Simulation summary

Formula; System; Method; Remark; IAO partial charge on F in the ground state [e]
Si2N2O/Si(001) stack; "added F atom (bonded to 1 Si at 1.61 Å; 0.5 Å into the amorphous Si2N2O from the interface) at a Si dangling bond (backed by three Si) with added F (charge 0; 0.3 Å into the Si from the interface) in a stack"; HSE; one small model of the interface; -0.53